[RPBE//rev-vdW-DF2] elementary step CH₃C(C)CHCCH₃* + * → CH₃C(C)CHCCH₂* + H* on Ru(0001) (remark: not checked against measurements): reaction energy at infinite separation of the adsorbed species = -0.20 eV
[r2SCAN+rVV10] bare Mo(110), reaction OctPO3H2 → C8H18O3P* + H* (by C-H scission; OctPO3H2 = octylphosphonic acid), 1.54 nm² cell (remark: not checked against measurements): reaction energy to the adsorbed products, relative to the separated reactants = -3.12 eV